Within MACE-MPA-0 (machine-learned potential), Cu2BiGaO4 (P-3m1, No. 164) is found to have a bulk modulus of 102 GPa.

Experimentally, Co (Fm-3m) has a bulk modulus of 187 GPa (fcc). face-centered cubic cobalt was studied in CHGNet 0.3.0 (machine-learned potential), where its bulk modulus equals 121 GPa.

BiSb3Se2Te4 (R3m, No. 160) was studied in PET-OMat-S+D3(BJ) (machine-learned potential), where its bulk modulus equals 29 GPa.

Ta2W3MoN6 (P3m1, No. 156) was studied in PET-OMat-S (machine-learned potential), where its bulk modulus equals 264 GPa.

AlIn3N4 (Pm-3m, No. 221) (lattice fixed to that of ScIn3N4) was studied in PBE, where its bulk modulus equals 136 GPa.

rhombohedral CsGeCl3 (R3m) (on the lattice of CsGeBr3) was studied in MACE-MPA-0 (machine-learned potential), where its bulk modulus equals 5 GPa.

Within EAM (force field), CsCl-type TaW is found to have a bulk modulus of 243 GPa.

Within MACE-MPA-0 (machine-learned potential), KLaCr2O6 (P4/mmm) is found to have a bulk modulus of 138 GPa.